When CuAsS2 (space group Pnma, #62) is calculated with r²SCAN+rVV10, the 3d orbital population per Cu atom (occupied states) is 9.7, the barycentre of the filled part of the Cu 3d band referenced to the valence band edge Ev is -2.30 eV, the 4s orbital population per As atom (occupied states) is 1.8, the barycentre of the filled part of the As 4s band referenced to the valence band edge Ev is -10.96 eV, the 4p orbital population per As atom (occupied states) is 2.7 and the 3p orbital population per S atom (occupied states) is 4.6.

When YPTeS3 (space group P-1, #2) is calculated with r²SCAN+rVV10, the 4d orbital population per Y atom (occupied states) is 1.7, the 3p orbital population per P atom (occupied states) is 2.9, the 5s orbital population per Te atom (occupied states) is 1.8, the barycentre of the filled part of the Te 5s band referenced to the valence band edge Ev is -10.23 eV, the 5p orbital population per Te atom (occupied states) is 4.3 and the barycentre of the filled part of the Te 5p band referenced to the valence band edge Ev is -1.73 eV.

We ran r²SCAN+rVV10 on C10H10Br2Cl4CoN2 (space group P-1, #2) and found that its 2p orbital population per C atom (occupied states) is 2.5, its barycentre of the filled part of the C 2p band referenced to the valence band edge Ev is -6.06 eV, its 4p orbital population per Br atom (occupied states) is 4.9, its barycentre of the filled part of the Br 4p band referenced to the valence band edge Ev is -3.34 eV, its 3p orbital population per Cl atom (occupied states) is 5.6 and its barycentre of the filled part of the Cl 3p band referenced to the valence band edge Ev is -2.61 eV.

We ran r2SCAN meta-GGA on GaAu3Ag4 (space group Immm, #71) and found that its 4d orbital population per Ag atom (occupied states) is 9.9, its mean energy of the filled silver 4d states measured from the Fermi level is -4.77 eV, its 5d orbital population per Au atom (occupied states) is 9.7, its mean energy of the filled gold 5d states measured from the Fermi level is -4.53 eV, its 4s orbital population per Ga atom (occupied states) is 1.5 and its mean energy of the filled gallium 4s states measured from the Fermi level is -6.33 eV.

When orthorhombic VErO3 is calculated with r²SCAN+U, the 5d orbital population per Er atom (occupied states) is 1.2, the barycentre of the filled part of the Er 5d band referenced to the valence band edge Ev is -4.79 eV, the 3d orbital population per V atom (occupied states) is 3.1, the barycentre of the filled part of the V 3d band referenced to the valence band edge Ev is -2.50 eV, the 2p orbital population per O atom (occupied states) is 5.0 and the barycentre of the filled part of the O 2p band referenced to the valence band edge Ev is -4.22 eV.

When Bi2MnTi6 (space group P-62m, #189) is calculated with r2SCAN meta-GGA, the 3d orbital population per Ti atom (occupied states) is 3.0, the mean energy of the filled titanium 3d states measured from the Fermi level is -1.46 eV, the 3d orbital population per Mn atom (occupied states) is 5.8, the mean energy of the filled manganese 3d states measured from the Fermi level is -2.48 eV, the 6s orbital population per Bi atom (occupied states) is 1.6 and the mean energy of the filled bismuth 6s states measured from the Fermi level is -11.98 eV.

When IrRh2Te6 (space group C2/m, #12) is calculated with r2SCAN meta-GGA, the 5p orbital population per Te atom (occupied states) is 4.0 and the mean energy of the filled tellurium 5p states measured from the Fermi level is -3.99 eV.

When InZn3Ba2 (space group Fmmm, #69) is calculated with r2SCAN meta-GGA, the 5p orbital population per Ba atom (occupied states) is 6.0, the mean energy of the filled barium 5p states measured from the Fermi level is -13.94 eV, the 3d orbital population per Zn atom (occupied states) is 10, the mean energy of the filled zinc 3d states measured from the Fermi level is -7.34 eV, the 5s orbital population per In atom (occupied states) is 1.7 and the mean energy of the filled indium 5s states measured from the Fermi level is -5.18 eV.

We ran r2SCAN meta-GGA on ZrAsO4 (space group Cm, #8) and found that its 4d orbital population per Zr atom (occupied states) is 1.7, its barycentre of the filled part of the Zr 4d band referenced to the valence band edge Ev is -3.22 eV, its 4s orbital population per As atom (occupied states) is 0.9, its barycentre of the filled part of the As 4s band referenced to the valence band edge Ev is -7.24 eV, its 4p orbital population per As atom (occupied states) is 1.4 and its barycentre of the filled part of the As 4p band referenced to the valence band edge Ev is -4.06 eV.

We ran r²SCAN+rVV10 on C4H7N3O5S (space group Cc, #9) and found that its 2p orbital population per N atom (occupied states) is 3.9, its barycentre of the filled part of the N 2p band referenced to the valence band edge Ev is -5.97 eV, its 3p orbital population per S atom (occupied states) is 1.3 and its barycentre of the filled part of the S 3p band referenced to the valence band edge Ev is -6.21 eV.

We ran r2SCAN meta-GGA on In3K2 (space group I4/mmm, #139) and found that its 3p orbital population per K atom (occupied states) is 6.0, its barycentre of the filled part of the K 3p band referenced to the valence band edge Ev is -15.67 eV, its 5s orbital population per In atom (occupied states) is 1.2, its barycentre of the filled part of the In 5s band referenced to the valence band edge Ev is -5.15 eV, its 5p orbital population per In atom (occupied states) is 2.3 and its barycentre of the filled part of the In 5p band referenced to the valence band edge Ev is -2.09 eV.

We ran r2SCAN meta-GGA on Co3Hf2Sc2 (space group R-3m, #166) and found that its 3d orbital population per Sc atom (occupied states) is 1.9, its mean energy of the filled scandium 3d states measured from the Fermi level is -2.03 eV, its 5d orbital population per Hf atom (occupied states) is 3.1, its mean energy of the filled hafnium 5d states measured from the Fermi level is -2.10 eV, its 3d orbital population per Co atom (occupied states) is 7.9 and its mean energy of the filled cobalt 3d states measured from the Fermi level is -2.06 eV.

We ran r2SCAN meta-GGA on Ga3V2 (space group P4/m, #83) and found that its 3d orbital population per V atom (occupied states) is 4.0, its mean energy of the filled vanadium 3d states measured from the Fermi level is -1.81 eV, its 4s orbital population per Ga atom (occupied states) is 1.0, its mean energy of the filled gallium 4s states measured from the Fermi level is -7.31 eV, its 4p orbital population per Ga atom (occupied states) is 2.3 and its mean energy of the filled gallium 4p states measured from the Fermi level is -4.25 eV.

When AgPd5Sb (space group P4/mmm, #123) is calculated with r2SCAN meta-GGA, the 4d orbital population per Pd atom (occupied states) is 9.4, the mean energy of the filled palladium 4d states measured from the Fermi level is -2.49 eV, the 4d orbital population per Ag atom (occupied states) is 9.8, the mean energy of the filled silver 4d states measured from the Fermi level is -4.14 eV, the 5s orbital population per Sb atom (occupied states) is 1.5 and the mean energy of the filled antimony 5s states measured from the Fermi level is -10.28 eV.

When AlMgB4 (space group Pbam, #55) is calculated with r2SCAN meta-GGA, the 3p orbital population per Al atom (occupied states) is 1.7, the mean energy of the filled aluminum 3p states measured from the Fermi level is -7.31 eV, the 2p orbital population per B atom (occupied states) is 2.8 and the mean energy of the filled boron 2p states measured from the Fermi level is -4.71 eV.

We ran r2SCAN meta-GGA on NiCrNb (space group Amm2, #38) and found that its 4d orbital population per Nb atom (occupied states) is 4.3, its mean energy of the filled niobium 4d states measured from the Fermi level is -2.26 eV, its 3d orbital population per Cr atom (occupied states) is 5.1, its mean energy of the filled chromium 3d states measured from the Fermi level is -2.15 eV, its 3d orbital population per Ni atom (occupied states) is 8.7 and its mean energy of the filled nickel 3d states measured from the Fermi level is -2.47 eV.

When Pd4Sb (space group Cmmm, #65) is calculated with r2SCAN meta-GGA, the 4d orbital population per Pd atom (occupied states) is 9.4, the mean energy of the filled palladium 4d states measured from the Fermi level is -2.74 eV, the 5s orbital population per Sb atom (occupied states) is 1.5, the mean energy of the filled antimony 5s states measured from the Fermi level is -10.35 eV, the 5p orbital population per Sb atom (occupied states) is 3.1 and the mean energy of the filled antimony 5p states measured from the Fermi level is -4.48 eV.

When IrAsP (space group P21/c, #14) is calculated with r2SCAN meta-GGA, the 3p orbital population per P atom (occupied states) is 3.4 and the barycentre of the filled part of the P 3p band referenced to the valence band edge Ev is -4.26 eV.

We ran r2SCAN meta-GGA on Ga4O9B2 (space group C2/m, #12) and found that its 2p orbital population per O atom (occupied states) is 4.9 and its barycentre of the filled part of the O 2p band referenced to the valence band edge Ev is -2.74 eV.

We ran r2SCAN meta-GGA on Pd3Ni2Ti3 (space group Immm, #71) and found that its 3d orbital population per Ti atom (occupied states) is 2.8, its mean energy of the filled titanium 3d states measured from the Fermi level is -2.19 eV, its 3d orbital population per Ni atom (occupied states) is 8.8, its mean energy of the filled nickel 3d states measured from the Fermi level is -2.10 eV, its 4d orbital population per Pd atom (occupied states) is 9.2 and its mean energy of the filled palladium 4d states measured from the Fermi level is -3.95 eV.

We ran r²SCAN+rVV10 on Y3ZnS (space group Pnma) and found that its 4d orbital population per Y atom (occupied states) is 2.2, its mean energy of the filled yttrium 4d states measured from the Fermi level is -1.82 eV, its 3d orbital population per Zn atom (occupied states) is 9.9, its mean energy of the filled zinc 3d states measured from the Fermi level is -7.02 eV, its 3p orbital population per S atom (occupied states) is 4.6 and its mean energy of the filled sulfur 3p states measured from the Fermi level is -5.15 eV.

When Al2Pd8B (space group C2/m, #12) is calculated with r2SCAN meta-GGA, the 4d orbital population per Pd atom (occupied states) is 9.3, the mean energy of the filled palladium 4d states measured from the Fermi level is -2.99 eV, the 3p orbital population per Al atom (occupied states) is 2.0, the mean energy of the filled aluminum 3p states measured from the Fermi level is -3.82 eV, the 2p orbital population per B atom (occupied states) is 2.3 and the mean energy of the filled boron 2p states measured from the Fermi level is -4.38 eV.

When CaAgGa (space group Pnma) is calculated with r2SCAN meta-GGA, the 4d orbital population per Ag atom (occupied states) is 9.8, the mean energy of the filled silver 4d states measured from the Fermi level is -5.19 eV, the 4s orbital population per Ga atom (occupied states) is 1.6, the mean energy of the filled gallium 4s states measured from the Fermi level is -6.15 eV, the 4p orbital population per Ga atom (occupied states) is 2.9 and the mean energy of the filled gallium 4p states measured from the Fermi level is -1.92 eV.

We ran r2SCAN meta-GGA on YP5O14 (yttrium pentaphosphate) (space group C2/c, #15) and found that its 4d orbital population per Y atom (occupied states) is 1.1, its barycentre of the filled part of the Y 4d band referenced to the valence band edge Ev is -3.66 eV, its 3p orbital population per P atom (occupied states) is 1.1, its barycentre of the filled part of the P 3p band referenced to the valence band edge Ev is -5.91 eV, its 2p orbital population per O atom (occupied states) is 4.9 and its barycentre of the filled part of the O 2p band referenced to the valence band edge Ev is -3.04 eV.